DFT-r2SCAN run on SnIn₂ (space group No. 12), (001) surface plane, 13.0 Å thick layer finished: vacuum work function = 4.12 eV
DFT-r2SCAN run on Cu₃NiCo₃ (space group No. 160), (112̄0) surface plane, 4.9 Å thick layer finished: vacuum work function = 4.43 eV
optPBE-vdW run on Co₈Fe (space group No. 139), (100) surface plane, 14.8 Å thick layer finished: vacuum work function = 4.65 eV
DFT-HSE06 run on Zr₄CN₃ (space group No. 123), (110) surface plane, 4.6 Å thick layer finished: vacuum work function = 2.31 eV
DFT-r2SCAN run on Ga₂Cu₃Sc (space group No. 194), (101̄0) surface plane, 10.7 Å thick layer finished: vacuum work function = 4.61 eV
DFT-PBEsol run on Mn₂NbTa₃, (110) thin film, thickness ≈ 9 Å, indexed as {110} in the underlying cubic cell finished: vacuum work function = 4.57 eV
MGGAC run on PdRuLaSi₂ (space group No. 119), (100) surface plane, 6.2 Å thick layer finished: vacuum work function = 3.83 eV
DFT (LDA) run on Ca4Mg3 (space group R-3), (11-20) surface, 14.9 Å film finished: vacuum work function = 2.99 eV
optPBE-vdW run on Al₄FeLa (space group No. 51), (001) surface plane, 20.7 Å thick layer finished: vacuum work function = 3.24 eV
DFT-HSE06 run on Ba2MoO4 (space group I4/mmm), (001) surface, 13.5 Å film (remark: doubtful: the cell, or its vacuum, may be too small for this result) finished: vacuum work function = 0.94 eV
DFT-r2SCAN run on NiPt₂Fe₃ (space group No. 12), (010) surface plane, 7.9 Å thick layer finished: vacuum work function = 4.37 eV
r2SCAN+rVV10 run on Zn₆Cu₂Mn (space group No. 12), (100) surface plane, 10.5 Å thick layer (remark: not the ground state) finished: vacuum work function = 4.09 eV
mBEEF run on Zr₃S (space group No. 82), (110) surface plane, 15.2 Å thick layer finished: vacuum work function = 3.15 eV
DFT-r2SCAN run on Bi₂AgPt (space group No. 164), (101̄0) surface plane, 7.7 Å thick layer (remark: doubtful) finished: vacuum work function = 4.24 eV
rev-vdW-DF2 run on Ba4AgGe (space group C2/c), (001) surface, 9.2 Å film finished: vacuum work function = 2.53 eV
WC run on PdRhLaP₂, (100) thin film, film thickness ~8 Å, plane indexed on the ordered lattice finished: vacuum work function = 3.95 eV
DFT-HSE06 run on AlNiPt₂Co₂, (010) thin film, thickness ≈ 7 Å, indices referred to the ordered cell, Ru substituted for the outermost Al (remark: doubtful) finished: vacuum work function = 4.62 eV
DFT-PBEsol run on TaLaGe (space group No. 129), (100) surface plane, 4.0 Å thick layer finished: vacuum work function = 3.15 eV
HISS run on V5W2Cr (space group I4/mmm), (100) surface, 10.6 Å film finished: vacuum work function = 4.99 eV
DFT-r2SCAN run on In₄IrLa (space group No. 51), (001) surface plane, 14.9 Å thick layer finished: vacuum work function = 3.35 eV
DFT-HSE06 run on NiLu (space group No. 62), (010) surface plane, 4.0 Å thick layer finished: vacuum work function = 3.30 eV
DFT-PBEsol run on PdIrLa₂ (space group No. 225), (110) surface plane, 10.1 Å thick layer finished: vacuum work function = 2.71 eV
DFT-r2SCAN run on NbFr₂Br₆ (space group No. 225), (110) surface plane, 11.4 Å thick layer finished: vacuum work function = 4.27 eV
DFT (LDA) run on Cd₂SSe (space group No. 59), (100) surface plane, 5.8 Å thick layer finished: vacuum work function = 5.29 eV